formula  space group  case  theory  calculated minimum direct band gap [eV]  experiment
cubic barium titanium oxide  Pm-3m, no. 221  +1% uniaxial deformation along [110]  HSE03  2.908  unstrained BaTiO3 (Pm-3m): band gap = 3.41 eV (thermal gap from high-temperature equilibrium conductivity (above 600 C), conductivity minimum vs PO2)